Compound, Space group, Case, Method, Theoretical E_g [eV], expt.
TiAgAl2, R3m, -, r2SCAN meta-GGA, 0.00, -
manganese(II) selenide (MnSe), R-3m, -, HSE06 hybrid DFT, 2.52, "MnSe (NaCl type, Fm-3m): band gap 2.5 eV"
CdZnNbVO7, P1, -, PBEsol0, 5.09, -
Y2GeSnO7, Cm, "(010) biaxial strain, ε_∥ = -2.25%, ε_⊥ = 0", HSE06@PBE, 5.20, -